Simulation summary

formula; symmetry; case; functional; remark; result
Hf2ZrS4Se2; -; neutral V_S (site 3 of 4) in a sheet, supercell of 27 atoms; r²SCAN+D3(BJ)-ATM; doubtful; "net spin moment of the cell 0.500 μB; largest spin moment on one atom 0.055 μB"
Ti5NbC3N3; P3m1, No. 156; neutral Ti_Nb, 48-atom cell, μ_i = μ_i(pure element); HSE; doubtful: it includes the strain energy of another functional's geometry; formation energy -1.16 eV